LAK on r2SCAN geometries predicts that an O atom (bonded to 3 Ga; 3.68 Å from the defect) at an O vacancy (charge +2; the missing O was bonded to 3 Ga; nearest metals Ga at 2.1 Å, Ga at 2.6 Å, Ga at 2.7 Å, Ga at 2.9 Å and Ga at 3.8 Å) in amorphous Ga-Zn oxide (Ga:Zn = 5:1) (remark: such values missed their lab check; a learned potential made the glass; includes a lasting rearrangement of the glass) has a nuclear quadrupole coupling constant C_Q of ¹⁷O of 5.47 MHz. DFT (r2SCAN) predicts that an O atom (bonded to 2 Ga and 1 Zn; 2.91 Å from the defect) at an O vacancy holding one H (charge -1; as H on metal; the missing O was bonded to 2 Ga and 2 Zn; nearest metals Ga at 1.8 Å, Zn at 2.1 Å, Zn at 2.1 Å, Ga at 2.4 Å and Ga at 3.3 Å) in a-Ga-Zn-O (cation ratio Ga:Zn = 2:1) (remark: such values missed their lab check; a learned potential made the glass; metals trap two of the electrons; includes a lasting rearrangement of the glass) has a nuclear quadrupole coupling constant C_Q of ¹⁷O of 5.80 MHz and an EFG asymmetry parameter η of 0.52.